DFT results

monoclinic Ba2V3O9 (P21), Ge on the O site (site 7 of 9), 1 of 18 replaced
functional: DFT (PBEsol)
substitutional energy: 5.71 eV

LuPd2Si2 (I4/mmm)
functional: HSE06 hybrid DFT
D(E) averaged from about 0.4 eV below to about 0.4 eV above EF: 0.360 states/eV per atom

LaY3AgAu (I4/mmm)
functional: r2SCAN meta-GGA
bulk modulus B: 51 GPa

orthorhombic GaB4P5 (Imm2), Ge on the B site (site 1 of 2), 1 of 12 replaced
functional: r2SCAN meta-GGA
unit-cell parameter a: 3.363 angstrom
b lattice parameter: 17.06 angstrom
cell parameter along the c axis: 4.741 angstrom
average distance from the impurity site to the 4 nearest atoms: 2.280 angstrom
relative change in mean atomic volume: 3.492 %

Heusler YCu2In
functional: HSE06 hybrid DFT
computed energy gap: 0.00 eV

monoclinic ordered Sn0.5Ge0.5Se0.125S0.125Te0.75 (Pm)
functional: HSE06 hybrid DFT
median optical excitation energy: 1.642 eV

TaIr3 (R-3m), Nb substituting for Ta (site 1 of 2), 1 in 12
functional: optB88-vdW
remark: doubtful: it includes the strain energy of another functional's geometry
substitutional energy: 0.33 eV

tetragonal ordered PtTiSi0.5Ge0.5 (P4mm)
functional: DFT (PBEsol)
D(E) averaged from about 0.4 eV below to about 0.4 eV above EF: 0.523 states/eV per atom